Calculated properties

Hf₂Se₆V (space group R3̄, no. 148)
functional: MS-B86bl
remark: doubtful: it includes the strain energy of another functional's geometry
E_form: -1.0 eV per atom